Simulation summary

crystal  system  functional  binding energy of occupied level 1 (counted from the highest, with levels of like energy grouped) [eV]  binding energy of occupied level 2 (counted from the highest, with levels of like energy grouped) [eV]  binding energy of occupied level 3 (counted from the highest, with levels of like energy grouped) [eV]  binding energy of occupied level 4 (counted from the highest, with levels of like energy grouped) [eV]  binding energy of occupied level 5 (counted from the highest, with levels of like energy grouped) [eV]  binding energy of occupied level 6 (counted from the highest, with levels of like energy grouped) [eV]
gaseous Si(NMe2)3(OMe)  name: tris(dimethylamino)(methoxy)silane  G0W0@ωB97X-D3(BJ)//ωB97X-D3(BJ)  8.2  8.6  8.8  10.6  11.4  12.2